{"formula": "Ca2ZrO4", "sg": "Pbam", "xc": "MACE-MPA-0 (machine-learned potential)", "minimum optical phonon frequency ω_min at the Γ point (imaginary modes negative) [cm⁻¹]": 88.20}
{"formula": "(100)-oriented TiTa8 surface", "sg": "I4/mmm", "case": "slab thickness = 9.8 Å", "xc": "EAM (force field)", "E_surf [J m⁻²]": 2.47}
{"formula": "Hf5TiSi4", "sg": "P4/m", "xc": "MS2", "remark": "doubtful: it includes the strain energy of another functional's geometry", "formation enthalpy [eV atom⁻¹]": -0.73}
{"formula": "NbTeS", "sg": "Cm", "xc": "rev-vdW-DF2", "N(E) within ~0.4 eV of EF [states/eV per atom]": 0.825}
{"formula": "Pb4SnSe5", "sg": "C2/m", "case": "(100) surface, 18.6 Å film", "xc": "HSE12", "calculated band gap [eV]": 0.89}
{"formula": "Cs2KCdF6", "sg": "C2/m", "xc": "DFT (PBEsol)", "a [angstrom]": 11.33, "length of lattice vector b [angstrom]": 6.522, "c-axis lattice parameter [angstrom]": 6.574}
{"formula": "Zr3O", "sg": "P6_322", "xc": "HSE06 hybrid DFT", "calculated band gap [eV]": 0.00}
{"formula": "Ga5Al3As8", "sg": "R3m", "case": "Pb_Al (site 2 of 3), sublattice concentration 1/9", "xc": "TM", "remark": "doubtful: it includes the strain energy of another functional's geometry", "energy of substitution [eV]": 2.17}
{"formula": "(11-20)-oriented Ni2Ag2In5Bi surface", "sg": "P3m1", "case": "slab thickness = 4.5 Å", "xc": "DFT-LDA", "WF [eV]": 4.28}
{"formula": "Ag2CuAsO4", "sg": "P1", "case": "H_O (site 3 of 4), sublattice concentration 1/16", "xc": "HSE06 hybrid DFT", "remark": "doubtful: it includes the strain energy of another functional's geometry", "energy of substitution [eV]": 1.76}
{"formula": "UMoC2", "sg": "Pnma", "xc": "DFT (PBEsol)", "N(E) within ~0.4 eV of EF [states/eV per atom]": 0.921}
{"formula": "Cs2AuH5", "sg": "I4mm", "xc": "DFT (PBEsol)", "minimum optical phonon frequency ω_min at the Γ point (imaginary modes negative) [cm⁻¹]": 48.17}